Computed values

Task: estimate the PBE+D4 result for a neutral Te-on-Hg antisite in HgZnTe2 (P3m1) (36-atom cell, from the pure elements) (remark: doubtful: it includes the strain energy of another functional's geometry).
Answer: ΔEf 1.67 eV

Task: estimate the PET-OMat-S (machine-learned potential) result for v_La⁰ in anti-Th3P4-type La₄Sb₃ (28-atom cell, La-rich).
Answer: ΔEf 1.67 eV

Q: What does PBEsol give for Sn_Si⁰ (next to 4 Sn) in Sn₃Ge₄Si₃ (R3m, No. 160) (30-atom cell, from the pure elements)?
A: The ΔEf is 0.11 eV.

Task: estimate the PBEsol result for v_Fe⁰ in bcc iron (Im3̄m, No. 229) (32-atom cell, from the pure elements).
Answer: ΔEf 2.51 eV
Experiment gives Fe (Im-3m) a vacancy formation energy of 154 kJ/mol.

Task: estimate the PET-OMAD-S (machine-learned potential) result for v_Hf⁰ in HfTi₃CN (Amm2, No. 38) (24-atom cell, from the pure elements).
Answer: ΔEf 4.32 eV

Q: What does optB88-vdW give for v_Zr⁰ in ZrMo₂ (I4₁/amd, No. 141) (under -0.8% of biaxial strain in the (001) plane, 24-atom cell, Zr-rich) (remark: doubtful: it includes the strain energy of another functional's geometry)?
A: The ΔEf is 4.92 eV.

Q: What does r2SCAN give for v_Li⁰ in Li₂MgMn₃O₈ (R3̄m, No. 166) (56-atom cell, from the pure elements) (remark: doubtful: it includes the strain energy of another functional's geometry)?
A: The ΔEf is 5.49 eV.

Q: What does PBEsol give for Sᵢ⁰ in Mo₂S₃Se (P3m1, No. 156) (24-atom cell, from the pure elements) (remark: doubtful: it includes the strain energy of another functional's geometry)?
A: The ΔEf is 2.60 eV.

Q: What does PET-OMAD-S (machine-learned potential) give for v_W⁰ (site 1 of 2) in W₃MoSi₈ (Pmmm, No. 47) (24-atom cell, from the pure elements)?
A: The ΔEf is 3.45 eV.

Task: estimate the r2SCAN result for C_N⁰ (site 3 of 3) in Zr₆CN₃ (R3, No. 146) (30-atom cell, from the pure elements).
Answer: ΔEf 2.05 eV

Task: estimate the MACE-MPA-0 (machine-learned potential) result for v_O⁰ (3-fold site) in KLiTa₂O₆ (R3, No. 146) (30-atom cell, from the pure elements).
Answer: ΔEf 5.50 eV

Q: What does PBEsol give for v_Ge⁰ in GeSiO₄ (Cmmm, No. 65) (24-atom cell, from the pure elements) (remark: doubtful: the cell isn't fully relaxed)?
A: The ΔEf is 11.08 eV.

Task: estimate the PBEsol result for a neutral Cu interstitial in Si2N2O (Cmc21) (30-atom cell, from the pure elements).
Answer: ΔEf 4.10 eV

Task: estimate the r²SCAN+D3(BJ)-ATM result for a neutral La interstitial in La2Cl3I3 (Amm2) (24-atom cell, from the pure elements) (remark: doubtful: it includes the strain energy of another functional's geometry).
Answer: ΔEf 1.34 eV

Q: What does PBEsol give for Laᵢ⁰ in LaYNb₂O₈ (C2, No. 5) (24-atom cell, from the pure elements)?
A: The ΔEf is 3.35 eV.

Task: estimate the PBE result for Cuᵢ⁰ in GeSi₂O₆ (C2, No. 5) (36-atom cell, from the pure elements) (remark: doubtful: the cell isn't fully relaxed).
Answer: ΔEf 3.17 eV

Task: estimate the r2SCAN result for a neutral O vacancy (site 7 of 8) in Ge2SnSiO8 (P1) (36-atom cell, from the pure elements).
Answer: ΔEf 3.64 eV

Task: estimate the PBEsol result for v_In⁰ in In₂Ga₂P₃Sb (Cmm2, No. 35) (32-atom cell, from the pure elements).
Answer: ΔEf 2.57 eV

Q: What does PBEsol give for v_O⁰ (site 2 of 3) in theta-aluminum oxide (30-atom cell, O-rich)?
A: The ΔEf is 6.73 eV.

Q: What does PBEsol give for v_O⁰ (next to 3 Al and 1 Zn) in Zn₂GaAl₃O₈ (R3̄m, No. 166) (28-atom cell, from the pure elements)?
A: The ΔEf is 5.95 eV.

Task: estimate the r²SCAN+rVV10+SOC result for a neutral Al-on-Nb antisite in Nb6AlGa (Pm-3) (32-atom cell, from the pure elements) (remark: doubtful: it includes the strain energy of another functional's geometry).
Answer: ΔEf -0.52 eV

Task: estimate the PBEsol result for a neutral P vacancy (next to 4 Nb and 2 Ta) in TaNbP2 (Imm2) (36-atom cell, from the pure elements) (remark: doubtful: it includes the strain energy of another functional's geometry).
Answer: ΔEf 4.56 eV

Task: estimate the PET-OMat-S (machine-learned potential) result for Si_C⁰ (site 1 of 3) in SnSi₄C₅ (I4̄m2, No. 119) (50-atom cell, from the pure elements).
Answer: ΔEf 3.09 eV

Q: What does LDA give for Fe_Co⁰ in Sr₂FeCoO₆ (Fm3̄m, No. 225) (40-atom cell, from the pure elements)?
A: The ΔEf is -1.42 eV.